Computed values

Crystal  Symmetry  Case  Theory  Remark  Result
AgSc2CSn  P4/mmm  -  HSE  -  calculated energy gap 0.00 eV
Cu2MnTeO6  R3  -  HSE  -  highest spin magnetic moment among all atomic sites 3.620 μ_B
Sn2Hf2S5Se3  Pm  -  SCAN  -  calculated energy gap 0.21 eV
La2NiHfO6  R-3  -  GGA-PBEsol  not the ground state; doubtful  hole effective mass (harmonic mean over directions) 0.998 m₀
Li2SiTe3  Imm2  -  r²SCAN  -  average volume per atom 29.5 Å^3/atom
NbRh2Zn  Fm-3m  -  vdW-DF2  -  calculated energy gap 0.00 eV
CdZnMg4O6  C2  under uniaxial strain of +2% in the [010] direction  GGA-PBEsol  -  hole effective mass (harmonic mean over directions) 0.928 m₀; strain energy Es 2.699 meV atom⁻¹; uniaxial stress (+ tensile, − compressive) 4.466 GPa
Mo3Ti  Fm-3m  -  HSE  -  average volume per atom 15.4 Å^3/atom